First-principles data

Crystal & Space group & lab value & Theory & Energy of formation [eV per atom] \\
\hline
Sr$_{2}$MnZn$_{2}$As$_{2}$O$_{2}$ & I4/mmm & - & DFT (r2SCAN) & -1.6 \\
CdInSbTe & Pmm2 & - & r²SCAN+rVV10 & -0.3 \\
YPd$_{3}$Au$_{2}$ & P6/mmm & - & DFT (r2SCAN) & -0.5 \\
Ti$_{2}$TaSn & Fm$\bar{3}$m & - & DFT (r2SCAN) & -0.2 \\
Ba$_{2}$PtO$_{3}$ & Immm & - & r²SCAN+rVV10 & -2.2 \\
B2 MgO & - & MgO (Fm-3m): formation enthalpy -601.6 kJ/mol, or -3.118 eV/atom & r²SCAN+rVV10 & -2.2 \\
Ba16Hf3Ti12SiO48 & I4mm & - & hybrid DFT (HSE06) & -3.2 \\
WC & Fm$\bar{3}$m & WC (α, P-6m2): formation enthalpy -0.21 eV/atom (298.15 K) & DFT (r2SCAN) & 0.3 \\
K$_{2}$Ni$_{3}$F$_{8}$ & C2/m & - & r²SCAN+U & -2.5 \\
Hf$_{4}$Ir$_{2}$In$_{5}$ & Pbam & - & DFT (r2SCAN) & -0.5 \\
Cu8Hg3Ge4OsTe8S8 & Imm2 & - & DFT (r2SCAN) & -0.2 \\
LaMnN2 & Pmmn & - & DFT (r2SCAN) & -1.2 \\
Li$_{2}$VO$_{3}$ & C2/m & - & DFT (r2SCAN) & -2.5 \\
MoAl$_{15}$C$_{8}$ & P3m1 & - & DFT (r2SCAN) & 0.0 \\
Pr2Ni2Cd & Cmmm & - & DFT (r2SCAN) & -0.3 \\
orthorhombic DyCu5Ga7 & Imm2, no. 44 & - & DFT (r2SCAN) & -0.3 \\